{"formula": "ordered Al2STe0.5Se1.5", "sg": "P1", "xc": "WC", "calculated Eg [eV]": 2.14}
{"formula": "Rb4Pd2As3P", "sg": "Pm", "xc": "DSH", "calculated Eg [eV]": 1.90}
{"formula": "lanthanum copper nickel germanide (LaCuNiGe2)", "sg": "I-4m2", "xc": "r2SCAN+rVV10", "calculated Eg [eV]": 0.00}
{"formula": "strontium palladium platinum hydride (Sr2PdPtH8)", "sg": "C2/m", "xc": "LDA", "calculated Eg [eV]": 1.29}
{"formula": "ordered Cd0.25Hg0.75S0.25Te0.75", "sg": "Amm2", "case": "(001) biaxial strain, ε = +1.6%", "xc": "HISS", "calculated Eg [eV]": 0.42}
{"formula": "CsGeSbBr6", "sg": "P312", "case": "on the lattice of CsSnSbBr6", "xc": "r2SCAN0", "calculated Eg [eV]": 4.12}
{"formula": "strontium hexafluoroplumbate", "sg": "R-3", "case": "shear strain of +4.5% between the [1-100] and [11-20] directions", "xc": "r2SCAN", "calculated Eg [eV]": 4.63}
{"formula": "ordered Hg0.5Zn0.5SnSb2", "sg": "I-4", "case": "shear strain of +4.5% between the [110] and [001] directions", "xc": "rVV10", "calculated Eg [eV]": 0.00}
{"formula": "cesium mercury indium selenide (CsHg2InSe4)", "sg": "I222", "xc": "RS-DDH", "calculated Eg [eV]": 2.75}
{"formula": "calcium thallium iodide (CaTl2I4)", "sg": "C2/m", "xc": "LDA", "remark": "doubtful: the cell's symmetry or starting geometry may have kept it from a lower structure", "calculated Eg [eV]": 2.19}
{"formula": "yttrium iron gallium carbide (YFe2Ga2C)", "sg": "P4/mmm", "xc": "rSCAN", "calculated Eg [eV]": 0.00}
{"formula": "MgCd3S4", "sg": "I-42m", "xc": "HSE06", "calculated Eg [eV]": 2.69}
{"formula": "zinc-blende Sn0.5Ge0.5", "case": "(110) biaxial strain, ε = -1.5%", "xc": "LDA", "calculated Eg [eV]": 0.00}
{"formula": "ordered Hf0.5Zr1.5N", "sg": "Amm2", "xc": "HSE06", "calculated Eg [eV]": 0.00}
{"formula": "CsK2Bi intermetallic", "sg": "Fm-3m", "xc": "HSEsol", "calculated Eg [eV]": 0.85}
{"formula": "ordered Ba4GeAs0.5P0.5", "sg": "I4/mmm", "xc": "HSE06", "calculated Eg [eV]": 0.00}